Calculations on gaseous ZrCl4(PH3) (name: tetrachloro(phosphine)zirconium) with binary-encounter-Bethe (BEB) theory on Hartree-Fock orbitals with an ωB97M-V threshold (remark: not checked against measurements; Hartree-Fock's electronic state may differ from DFT's) yield a peak total electron-impact ionization cross section of 19.9 Å² and an electron energy at the peak of the ionization cross section of 70 eV. Calculations on an In atom (neighbours O at 2.09, 2.14 and 2.17 Å; H at 2.25 Å; nearest metal Zn at 2.79 Å; 1.63 Å from the defect) with the most spin in its sphere at an O vacancy holding one H (charge 0; as H on metal; the missing O was bonded to 1 In and 3 Zn; nearest metals In at 1.6 Å, Zn at 2.2 Å, Zn at 2.3 Å, Zn at 3.0 Å and In at 3.2 Å) in InGaZnO4 in the amorphous phase with r2SCAN (remark: not checked against measurements; a learned potential made the glass; it may ionize in a larger cell; this method's Ga and In couplings were 30 to 70% too small in two measured radicals; the isotropic part lacks core polarization; this form is never the stable one in HSE06) yield an isotropic ¹¹⁵In hyperfine coupling of 4147 MHz, a principal ¹¹⁵In hyperfine value (smallest in size) of 4079 MHz, a principal ¹¹⁵In hyperfine value (middle in size) of 4085 MHz and a principal ¹¹⁵In hyperfine value (largest in size) of 4278 MHz. With r2SCAN+rVV10//rev-vdW-DF2, we obtain for the reaction CCHCHCHCHO* + O* → CCHCHCHCO* + OH* on Rh(211) (remark: the same calculation in rev-vdW-DF2 missed its lab check; the slab's lower magnetic state isn't used) an activation barrier from the separately adsorbed reactants of 1.63 eV. With PBEsol, we obtain for SrTiO3 with the perovskite structure ((001) film at +2% biaxial strain, space group Ima2, pseudocubic axes a ≤ b, single domain at 0 K and fixed strain) (remark: the same calculation in r2SCAN+rVV10 missed its lab check; the cell is polar, so this may be a frozen ferroelectric's response; omits the quantum motion that keeps real SrTiO3 non-polar) a mean static permittivity of 77.9, a static permittivity normal to the film of 106, a static permittivity along a of 63.5, a static permittivity along b of 64.6 and a static permittivity along c of 106. With a mean-field microkinetic model on r2SCAN+rVV10//rev-vdW-DF2 (worse than guessing on published processes), we obtain for the three-pulse thermal ALD process for RhAl with RhCl3 first, Al(CH3)3 second and H2 third on Al- and Rh-co-terminated RhAl(110) (doses: 10 Pa for 2 s then 100 Pa for 10 s then 100 Pa for 10 s, with 5 s purges) (remark: this model missed its lab check; growth from the precursor alone may be false; saturation is unsure, as dense layers rebuild the surface) a lowest temperature of the ALD window (scanned from 50 to 400 °C) of 250 °C and a highest temperature of the ALD window (scanned from 50 to 400 °C) of 275 °C. With r2SCAN, we obtain for C_i diffusion in Ti (P63/mmc, no. 194) (remark: this method missed its lab check on diffusivities) a migration barrier for diffusion in three dimensions (without zero-point energy) of 2.13 eV and a migration barrier for diffusion in three dimensions (with zero-point energy) of 2.09 eV. Calculations on the reaction Ge-O + HF → Ge-F + H-O of one molecule with one Ge-O bond in amorphous GeO2 (at one 1.73 Å bond picked for a low transition state, with the attacked Ge bonded to 4 O, and the leaving O to 2 Ge at an angle of 130° to the bond) with r2SCAN on r2SCAN+rVV10 geometries (remark: not checked against measurements; a learned potential made the glass) yield an energy of the molecule beside the bond before it reacts (relative to the free gas and the empty glass) of -0.51 eV. Calculations on the surface reaction CH3CCH(ads) + O(ads) → CH2CCH(ads) + OH(ads) on W(110) with harmonic transition-state theory on RPBE//rev-vdW-DF2 yield a log10 of the forward rate constant in s⁻¹ (200 °C, per site at unit coverages) of -5.5, a log10 of the forward rate constant in s⁻¹ (300 °C, per site at unit coverages) of -2.4, a log10 of the forward rate constant in s⁻¹ (400 °C, per site at unit coverages) of -0.1 and a log10 of the backward rate constant in s⁻¹ (300 °C, per site at unit coverages) of 10.4. Calculations on gaseous Zr(NEtMe)3 (name: tris(ethylmethylamido)zirconium) with B2GP-PLYP-D3(BJ)//ωB97X-D3(BJ) (remark: not checked against measurements; more diffuse functions might bind the anion more) yield an adiabatic electron affinity of 0.21 eV and an anion vertical detachment energy of 0.22 eV. Calculations on the aqueous species H3PO2 (singlet, protonated at O; ligand, in any protonation state: hypophosphite) with ωB97M-V/SMD//B3LYP-D4 with no outer waters yield a HOMO energy of -10.944 eV, a LUMO energy (may be a diffuse state) of 1.147 eV, a continuum solvation energy of -50.0 kJ/mol and a dipole moment of 4.95 D. Calculations on the gas-phase reaction Si(NMe2)3(NEt2) → Si(NHEt)(NMe2)3 + C2H4 with CCSD(T)//PBE0-D3(BJ) (remark: not checked against measurements) yield a reaction enthalpy at 298 K of 72.1 kJ/mol. With r2SCAN, we obtain for a Ga atom (neighbours O at 1.84, 1.88, 1.88 and 1.90 Å; nearest metal Ga at 3.07 Å; 4.72 Å from the defect) at an O vacancy (charge +1; the missing O was bonded to 3 Ga; nearest metals Ga at 1.8 Å, Ga at 2.5 Å, Ga at 2.7 Å, In at 3.0 Å and Ga at 3.3 Å) in a-InGaO (In:Ga = 1:1) (remark: not checked against measurements; a learned potential made the glass; it may ionize in a larger cell; this method's Ga and In couplings were 30 to 70% too small in two measured radicals; the isotropic part lacks core polarization; this form is never the stable one in HSE06) an isotropic ⁶⁹Ga hyperfine coupling of 158 MHz, a principal ⁶⁹Ga hyperfine value (smallest in size) of 155 MHz, a principal ⁶⁹Ga hyperfine value (middle in size) of 155 MHz and a principal ⁶⁹Ga hyperfine value (largest in size) of 165 MHz. Calculations on an O atom (bonded to 3 In and 1 Ga; 3.38 Å from the defect) at interstitial H (charge -1; as a hydroxyl; nearest metals In at 2.6 Å, Ga at 2.7 Å, In at 2.7 Å, In at 3.1 Å and Zn at 3.2 Å) in amorphous In-Ga-Zn oxide (In:Ga:Zn = 10:1:1) with LAK on r2SCAN geometries (remark: such values missed their lab check; a learned potential made the glass; metals trap two of the electrons, and in HSE06 such forms are almost never as stable as charge +1; includes a lasting rearrangement of the glass; the sign means little, as η is near 1) yield a quadrupole coupling C_Q of ¹⁷O of -2.06 MHz. With r2SCAN+rVV10, we obtain for a Si dangling bond back-bonded to three C atoms near the Al2O3/4H-SiC(0001) interface (0.9 Å into the 4H-SiC from interface 1, the Si face, (0001), of 4H-SiC against Al2O3, total charge 0, reaction: Si• + H2 → Si-H + H) (remark: one path at one site in one model; a doubtful saddle; no saddle lies above both ends; the H2 is bound to the site; the same calculation in HSE06 missed its lab check) an energy of the transition state relative to the neutral dangling bond alone and H2 in the gas of 0.98 eV. Calculations on CHCHCHCC adsorbed on Mo/N-terminated β-Mo2N(001) with rev-vdW-DF2 yield a shortest bond from adsorbate C to surface Mo of 2.12 Å, a longest C-C bond length within the adsorbate of 1.47 Å and a C-H bond length within the adsorbate of 1.10 Å. With optB88-vdW//r2SCAN+rVV10, we obtain for the reaction [C2H3O2]* + Ta(NMe2)5 → NMe2* + [C2H3O2]Ta(NMe2)4* (Ta(NMe2)5 = pentakis(dimethylamido)tantalum) at a full inhibitor layer of acetic acid (bound by AcOH → C2H3O2* + ½ H2; 7.6 per nm²) on bare Ru(0001) slab (A = 1.57 nm² per cell) (remark: not checked against measurements; a surface atom is drawn up, over an unknown barrier; from a constrained structure, not a true saddle) a transition-state energy (relative to the separated reactants) of 6.18 eV and an activation barrier (from the adsorbed state) of 7.02 eV. With rev-vdW-DF2, we obtain for the reaction Ru(tmm)(CO)3* → Ru(CO)3* + tmm* on Al-terminated RuAl(100) (tmm: trimethylenemethane) (remark: this method missed its lab check; DFT didn't follow the whole path) an activation barrier from the adsorbed reactant of 0.27 eV and an energy of the transition state relative to the gas-phase reactant of -1.27 eV. With HSE06 ΔSCF on r2SCAN geometries, we obtain for a Ga atom (with a share of the trapped electrons; neighbours O at 1.82, 2.00 and 2.01 Å; H at 2.18 Å; nearest metal Ga at 2.46 Å; 1.61 Å from the defect) at an O vacancy holding one H (charge -1; as H on metal; the missing O was bonded to 2 Ga and 1 Zn; nearest metals Ga at 1.6 Å, Ga at 1.7 Å, Zn at 2.1 Å, Zn at 2.6 Å and Zn at 3.5 Å) in a-GaZnO (Ga:Zn = 1:2) (remark: not checked against measurements; a learned potential made the glass; metals trap two of the electrons, and in HSE06 such forms are almost never as stable as charge +1; without the cell's charged background, about 0.2 eV higher per unit of positive charge) a core-level Ga 2p binding-energy shift (relative to its element's mean in the defect-free film) of -0.22 eV. Calculations on single Ti atom on unsupported 1H-phase MoSe2 monolayer with one substitutional O at an upper-face Se site with HSE06+rVV10 on r2SCAN+rVV10 geometries (remark: not checked against measurements; assumes that the spin changes freely) yield a barrier to pass through the sheet from its deepest site of 1.60 eV. With r2SCAN+rVV10, we obtain for the reaction SnCl4(g) + H* → SnCl3* + HCl(g) (exchange with a surface group; the two bonds swap partners) at a surface Si atom on (2×1) phase of H-covered Si(001) (A = 2.36 nm² per surface cell) (remark: not checked against measurements; a higher saddle may lie on the way; other bonds change too) an activation barrier (from the adsorbed state) of 1.07 eV, a transition-state energy (relative to the separated reactants) of 0.70 eV, a reverse barrier (from the adsorbed products) of 1.28 eV and an overall barrier (largest rise from any state to a later one, desorption included) of 1.07 eV. With r2SCAN on HSE06 geometries, we obtain for Al on Hf's site next to a vacancy of O in HfZrO4 (Pc) (polar orthorhombic phase, Hf and Zr in alternate (001) planes, charge +2, spin 1/2, on the O site with 2 Hf and 2 Zr at a mean 2.19 Å, about C1 symmetry, nucleus: O with 1 Al at 1.94 Å, 1 Zr at 2.36 Å and 1 Hf at 2.50 Å, with the most spin) a quadrupole coupling eQVzz/h of ¹⁷O of -11.1 MHz and a net spin on the atom (in its Voronoi cell) of 0.692 electrons. With harmonic transition-state theory on RPBE//rev-vdW-DF2, we obtain for the reaction SiI(CH3)3* → Si(CH3)3* + I* on Cu(111) (remark: the reactant is unbound in this method, so this means little) a log10 of the forward rate constant in s⁻¹ (200 °C) of 1.8, a log10 of the forward rate constant in s⁻¹ (300 °C) of 3.6 and a log10 of the forward rate constant in s⁻¹ (400 °C) of 4.9. Calculations on the gas-phase dissociation MgCl(OiPr)⁺ → MgCl⁺ + OiPr with ωB97M-V//ωB97X-D3(BJ) (remark: not checked against measurements) yield a dissociation energy at 0 K of 2.63 eV. With rev-vdW-DF2, we obtain for Ru in place of one Co atom in the top plane of the ferromagnetic Co(0001) surface a height of Ru above the clean surface's top atoms of 0.11 Å, a displacement of Ru from the lattice site of 0.11 Å, a distance from Ru to the nearest Co of 2.50 Å, a Bader charge of Ru of -0.24 e, a change in the slab's magnetic moment of -0.6 μB and a largest displacement of a host atom of 0.04 Å. Calculations on the gas-phase reaction InH2I → InH + HI with r2SCAN-D4//PBE0-D3(BJ) (remark: not checked against measurements) yield a reaction enthalpy at 298 K of 161.2 kJ/mol. Calculations on an In atom (bonded to 5 O; to 6 O without the defect; 2.37 Å from the defect) at an O vacancy (charge 0; the missing O was bonded to 2 In and 2 Zn; nearest metals In at 2.0 Å, Zn at 2.0 Å, Zn at 2.1 Å, In at 2.4 Å and Zn at 3.4 Å) in a-InZnO (In:Zn = 1:2) with r2SCAN (remark: not checked against measurements; a learned potential made the glass; it may ionize in a larger cell; with the core hole its sign may differ) yield an initial-state In 1s binding-energy shift (relative to its element's mean in the defect-free film) of 0.19 eV and an initial-state In 1s binding-energy shift (relative to the same atom without the defect) of 0.38 eV. With DD-RSH-CAM + a hydrogenic model with r2SCAN's band mass, we obtain for Mg_Ga in GaAs (remark: spin-orbit coupling matters here, and is left out; this method missed its lab check) a transition level above valence band (0/-1) of 0.03 eV and a transition level below conduction band (0/-1) of 1.54 eV. In experiments on GaAs (F-43m), the defect level above the valence band is 0.028 eV (for Mg, shallow acceptor). With RPBE//rev-vdW-DF2, we obtain for SiClI2_ad → SiI2_ad + Cl_ad on δ-Ni2Si (100) (Ni-terminated, axes b < a < c) (remark: not checked against measurements; a bond is so stretched that an adsorbate may be little more than its pieces) a reaction energy (each species adsorbed separately) of 0.04 eV. With RPBE//r2SCAN+rVV10, we obtain for the reaction AlI2* + F* → Al vacancy + AlFI2(g) at a top Al atom (originally bonded to 3 O and 3 F) on α-Al2O3(0001) slab with a fluorinated surface holding 15.3 F per nm² (surface area of 1.37 nm² per cell) (remark: not checked against measurements) a desorption energy of the etch product of -0.01 eV. With HSE06, we obtain for Al_i in AlN (charge +2, spin 1/2, about C3v symmetry, nucleus: N with 4 Al at 1.88 to 1.90 Å, 2.71 Å from the atom with the most spin, mean of 3 alike) (remark: this charge is never the stable one) an isotropic ¹⁴N hyperfine coupling a of 31.5 MHz, an axial ¹⁴N hyperfine coupling b (A∥ = a + 2b) of 3.74 MHz, a net spin on the atom (in its Voronoi cell) of 0.085 electrons, a net s spin on the atom (in its PAW sphere) of 0.011 electrons and a net p spin on the atom (in its PAW sphere) of 0.047 electrons. With HSE06+rVV10 on r2SCAN+rVV10 geometries, we obtain for single Zn atom on unsupported 1H-phase MoS2 monolayer with one substitutional O at an upper-face S site (as adsorbed, incident from above, supercell with 81 atoms in the sheet) a highest filled level relative to the vacuum (on the atom's side) of -5.72 eV and a lowest empty level relative to the vacuum (on the atom's side) of -4.36 eV. Calculations on the reaction H* + H* → H2(g) (recombinative desorption) at the two atoms of one dimer (Si-H and Si-H) on H-covered Si(001)-(2×1) having one Sn atom as the nearest non-bonded neighbour of the reaction site among equivalent top-layer sites (A = 2.36 nm² per surface cell) with r2SCAN+rVV10 (remark: not checked against measurements) yield a reaction energy (to the separated products) of 2.21 eV, a reaction energy (to the adsorbed products, before desorption) of 2.16 eV and a desorption energy of the gaseous product of 0.05 eV.